With DFT-PBEsol, we obtain for the (211) surface of VNiBe2 (space group Fm-3m) an E_surf of 2.8 J m⁻².

Calculations on the (12-32) surface of Zr8Tc (space group R-3) with DFT-r2SCAN yield an E_surf of 1.7 J m⁻².

Calculations on the monoclinic BrF3O4Sb4 (10-2) surface (space group P21/m) with r2SCAN+rVV10 yield an E_surf of 0.2 J m⁻².

Calculations on the monoclinic Hf3MgS6 (001) surface (space group C2/m) with r2SCAN+rVV10 yield an E_surf of 0.6 J m⁻².

Calculations on the (102) surface of HgBe3Te4 (space group I-42m) with DFT-r2SCAN yield an E_surf of 0.3 J m⁻².

With DFT-r2SCAN, we obtain for the rhombohedral As2Gd2OZn (0001) surface (space group R-3m) an E_surf of 0.5 J m⁻².

With DFT-PBEsol, we obtain for the D019 InTi3 (30-31) surface (space group P63/mmc) an E_surf of 1.9 J m⁻².

Calculations on the (311) surface of MnRuSn (space group F-43m) with DFT-r2SCAN yield an E_surf of 1.4 J m⁻².

Calculations on the (22-1) surface of AlBO3 (space group P21/c) with DFT-r2SCAN yield an E_surf of 1.2 J m⁻².

Calculations on the tetragonal PdSnTi (100) surface (space group P-4m2) with DFT-PBEsol (remark: may be polar) yield an E_surf of 1.7 J m⁻².

With DFT-r2SCAN, we obtain for the hexagonal F12K2Pb3Th (11-22) surface (space group P-6) an E_surf of 0.4 J m⁻².

Calculations on the stannite CdCu2GeSe4 (001) surface (space group I-42m) with DFT-r2SCAN (remark: may be polar) yield an E_surf of 0.9 J m⁻².

Calculations on the trigonal AsCuLuPZn (01-12) surface (space group P3m1) with DFT-r2SCAN yield an E_surf of 0.8 J m⁻².

With DFT-r2SCAN, we obtain for the orthorhombic BiLa3O7 (001) surface (space group Cmcm) an E_surf of 1.0 J m⁻².

Calculations on the rhombohedral As2O9Te2 (0001) surface (space group R-3c) with DFT-r2SCAN yield an E_surf of 0.5 J m⁻².

Calculations on the orthorhombic Al3B8Co10 (010) surface (space group Immm) with DFT-r2SCAN yield an E_surf of 2.0 J m⁻².